First-principles data

formula, space group, system, observed, method, remark, result
AlAg, "P4/mmm, no. 123", -, -, revPBE, -, "electronic DOS in a window of about ±0.4 eV centered on the Fermi energy 0.357 states/eV per atom; ħω_p (directional average) 8.274 eV; ħω_p,ab 8.277 eV; c-axis Drude plasma frequency 8.266 eV; ρ0λ averaged over transport directions 8.214 10⁻¹⁶ Ω m²; ρλ perpendicular to the c-axis 8.045 10⁻¹⁶ Ω m²"
Zn4Se2STe, "Pm, no. 6", -, -, DFT-HSE06, -, calculated maximum gap around the Fermi energy 1.856 eV; calculated E_LUMO − E_HOMO 1.856 eV
TaSn2S5Se, -, freestanding sheet, -, DFT-PBEsol, -, WF 5.72 eV
Al2TeSe, "P63mc, no. 186", "P_Se, sublattice concentration 1/8", -, r²SCAN+D3(BJ), "doubtful: the moment doesn't fit the electron count, so bands are partly filled on this k-mesh", net μ_spin per cell 0.558 μ_B; maximum site-projected spin moment 0.078 μ_B
WMoO5, "Amm2, no. 38", "(010) surface, 7.5 Å thin film", -, DFT-PBEsol, -, WF 4.22 eV
Cs2AgInBr5Cl, I4mm, -, -, DFT-PBE, doubtful: it includes the strain energy of another functional's geometry, enthalpy of mixing ΔH_mix from the Fm-3m end members Cs2AgInCl6 and Cs2AgInBr6 2.128 meV/atom
In2Al2BAs5, "Cm, no. 8", "(010) surface, 7.9 Å thin film", -, DFT-PBEsol, -, ionization potential 5.17 eV
Al3NPAs, "P3m1, no. 156", "(11-20) surface, 3.7 Å thin film", -, WC, -, ionization potential 5.40 eV
Mn3Sn, "P63/mmc, no. 194", "(0001) surface, 4.3 Å thin film", -, DFT-PBE, doubtful, electronic DOS in a window of about ±0.2 eV centered on the Fermi energy 1.137 states/eV per atom
B4SbP3, "P-43m, no. 215", -, -, DFT-PBE, -, atomic volume 13.2 Å³/atom
CuPt-ordered InAlP2, R3m, "(11-20) surface, 4.0 Å film", -, DFT-PBE, -, electron affinity (EA) 3.69 eV
In3GaTe2Se2, "P3m1, no. 156", "Hg_In (next to 1 In and 3 Te), sublattice concentration 1/12", -, PBE+D3(BJ), "doubtful: the moment doesn't fit the electron count, so bands are partly filled on this k-mesh", net μ_spin per cell 0.705 μ_B; maximum site-projected spin moment 0.035 μ_B
α-Al2O3, "R-3c, no. 167", "(0001) surface, 10.8 Å thin film", "bulk Al2O3 (α, R-3c): band gap 8.8 eV (300 K)", HSE06@PBE, -, calculated energy gap 6.55 eV
SnGe2Te3, "Cm, no. 8", "(010) surface, 8.5 Å thin film", -, DFT-PBEsol, -, ionization potential 4.54 eV
Mg3CdS4, "Pm-3m, no. 221", -, -, PET-OMat-S (machine-learned potential), -, atomic volume 18.7 Å³/atom
ZrTiS4, "P21/m, no. 11", -, -, DFT-PBEsol, -, a-axis lattice constant 6.403 Å; b-axis lattice constant 3.655 Å; c 9.868 Å; calculated density 4.047 g/cm³; mean nearest-neighbour (NN) spacing 2.466 Å; conventional unit-cell parameter β 108.2 deg
Al3P2As, "Imm2, no. 44", "(010) surface, 11.7 Å thin film", -, HSE06@PBE, -, calculated energy gap 1.73 eV
wurtzite AlP, P63mc, -, "AlP (F-43m): formation enthalpy -166.5 kJ/mol (single crystal, 298 K)", LAK, doubtful: it includes the strain energy of another functional's geometry, E_f -0.75 eV/atom
BiAsSb2Se3Te3, "Pm, no. 6", -, -, PET-OMat-S (machine-learned potential), doubtful: it includes the strain energy of another functional's geometry, E_f -0.17 eV/atom
InAlN2, "P3m1, no. 156", "V_N⁰ (next to 3 Al and 1 In), 36-atom supercell, +1.5% in-plane biaxial strain, (0001)-oriented in the ordered crystal's frame", -, DFT-PBE, -, average nearest-neighbor outward relaxation at the defect site 0.117 Å; greatest distance moved by any host atom 0.362 Å
SnSi5, "P3m1, no. 156", -, -, PET-MAD-S 1.6 (machine-learned potential), -, atomic volume 22.4 Å³/atom
CdMgAlGa3O8, "R3m, no. 160", -, -, DFT-PBEsol, -, E_f -2.18 eV/atom
Al3InGa2P3As3, Cm, "Si substituting for P (site 1 of 2), 1 in 9", -, DFT-PBE, doubtful: it includes the strain energy of another functional's geometry, substitutional energy 1.93 eV
AlBPN, "P3m1, no. 156", -, -, DFT-r2SCAN, doubtful: it includes the strain energy of another functional's geometry, enthalpy of mixing ΔH_mix from the P3m1 end members AlBN2 and AlBP2 -187.4 meV/atom
Ga3Al5As8, "P3m1, no. 156", "Ga_Al⁰ (site 5 of 5), 48-atom supercell, elemental reference states", -, DFT-PBE, -, defect formation energy 0.30 eV
Bi13O20, "I23, no. 197", "V_O⁰ (3-fold site), calculated in a cell of 33 atoms", -, DFT-r2SCAN, -, average nearest-neighbor outward relaxation at the defect site 0.216 Å; greatest distance moved by any host atom 0.286 Å
HfTiSi2, "Pmn21, no. 31", -, -, DFT-PBE, -, E_f -0.79 eV/atom
NbP, "P-6m2, no. 187", "(11-20) surface, 8.2 Å thin film", -, PET-OMAD-S (machine-learned potential), -, specific surface energy 2.43 J/m²
BaThBr6, Pmma, -, -, DFT-HSE06, -, calculated maximum gap around the Fermi energy 4.039 eV; calculated E_LUMO − E_HOMO 4.039 eV
Ge3Si3N8, "R-3m, no. 166", -, -, DFT-PBEsol, -, elastic tensor component C13 85.84 GPa; elastic tensor component C33 638.8 GPa; elastic tensor component C44 180.4 GPa
Zr2As3Se, P4mm, "Cl substituting for Se, 1 in 4", -, SevenNet-0 (machine-learned potential), -, substitutional energy 0.04 eV
TiSiO4, I41md, "V substituting for Ti, 25% V", -, PBE+U, -, net μ_spin per cell 1 μ_B; maximum site-projected spin moment 1.035 μ_B